First-principles data

Formula	Space group	Theory	Shear elastic modulus [GPa]	Modulus of elasticity [GPa]
MoRu3	P-6m2	DFT (r2SCAN)	151	391